Simulation summary

With r2SCAN+rVV10, we obtain for Ni$_{2}$MoSe$_{5}$ [P$\bar{6}$m2, #187] a formation energy of -0.43 eV/atom.
Calculations on Ti$_{5}$NiN [Fd$\bar{3}$m, #227] with r2SCAN yield a formation energy of -0.62 eV/atom.
With r2SCAN+rVV10, we obtain for In$_{2}$WO$_{7}$ [C2/c, #15] a formation energy of -1.83 eV/atom.
Calculations on Ba$_{2}$HfReN$_{5}$ [Imma, #74] with r2SCAN yield a formation energy of -1.00 eV/atom.
With r2SCAN+U, we obtain for CaCu$_{3}$Al$_{2}$Os$_{2}$O$_{12}$ [Pn$\bar{3}$, #201] (ISPIN = 1) a formation energy of -1.82 eV/atom.
With r2SCAN+rVV10, we obtain for Al$_{2}$MoTe$_{4}$ [R$\bar{3}$, #148] a formation energy of -0.33 eV/atom.
With r2SCAN, we obtain for Mg$_{8}$Fe$_{2}$O$_{11}$ [P$\bar{3}$m1, #164] a formation energy of -2.63 eV/atom.
Calculations on Ti$_{8}$Si [P$\bar{3}$m1, #164] with r2SCAN yield a formation energy of -0.21 eV/atom.
With r2SCAN, we obtain for SrNbWTe$_{5}$ [P2$_{1}$/m, #11] a formation energy of -0.69 eV/atom.
With r2SCAN+rVV10, we obtain for CuAlTe$_{2}$ [I$\bar{4}$2d, #122] a formation energy of -0.40 eV/atom.
With r2SCAN+rVV10, we obtain for V$_{4}$Sb$_{5}$ [Pmma, #51] a formation energy of -0.19 eV/atom.
With HSE06, we obtain for NiTcO3 [R-3] a formation energy of -1.52 eV/atom.
Calculations on Cd$_{4}$ZnS$_{5}$ [R3m, #160] with r2SCAN yield a formation energy of -0.82 eV/atom.
With r2SCAN, we obtain for Ni2CuSi4 [R-3m] a formation energy of -0.28 eV/atom.
With r2SCAN, we obtain for LaNbO [Pmmn, #59] a formation energy of -1.96 eV/atom.
Calculations on Cu$_{5}$Sc$_{6}$VO$_{13}$ [Pmm2, #25] with r2SCAN+U yield a formation energy of -2.77 eV/atom.
With r2SCAN+rVV10, we obtain for Y$_{2}$Se$_{3}$ [Immm, #71] a formation energy of -2.18 eV/atom.
With r2SCAN, we obtain for MoGa$_{2}$B [P$\bar{1}$, #2] a formation energy of -0.12 eV/atom.
Calculations on Cs$_{4}$BiCu$_{6}$SbF$_{22}$ [Pm, #6] with r2SCAN+U yield a formation energy of -2.33 eV/atom.
Calculations on Ag$_{4}$P$_{3}$ [C2/m, #12] with r2SCAN+rVV10 yield a formation energy of 0.02 eV/atom.
With r2SCAN, we obtain for Ho$_{2}$Mn$_{2}$Fe$_{2}$Si$_{2}$BC [C2/m, #12] a formation energy of -0.46 eV/atom.
With r2SCAN+rVV10, we obtain for SrBiNbO$_{5}$ [P2$_{1}$/c, #14] a formation energy of -2.60 eV/atom.
Calculations on GeWO5 [P21/c] with r2SCAN+rVV10 yield a formation energy of -2.06 eV/atom.
With r2SCANh, we obtain for KNi2O4 [P21/m] a formation energy of -1.30 eV/atom.
With r2SCAN, we obtain for Ag3RhHfO5 (silver rhodium hafnium oxide) [Cc, monoclinic] a formation energy of -1.43 eV/atom.
Calculations on Ba$_{2}$PdMoTe$_{4}$ [P1, #1] with r2SCAN yield a formation energy of -1.16 eV/atom.
With r2SCAN+U, we obtain for BaYNiO$_{4}$ [P2$_{1}$/c, #14] a formation energy of -2.54 eV/atom.
Calculations on tetragonal YMn2Al2C [P4/mmm] (NM calculation) with r2SCAN yield a formation energy of -0.18 eV/atom.
Calculations on Ba$_{8}$Nb$_{7}$O$_{24}$ [P3m1, #156] with r2SCAN yield a formation energy of -3.14 eV/atom.
With r2SCAN, we obtain for TiNb$_{2}$C$_{3}$ [P$\bar{3}$m1, #164] a formation energy of -0.77 eV/atom.
Calculations on NaSrP [Pnma, #62] with r2SCAN yield a formation energy of -0.98 eV/atom.
With HSE06, we obtain for LaOsO$_{4}$ [Cmc2$_{1}$, #36] a formation energy of -2.13 eV/atom.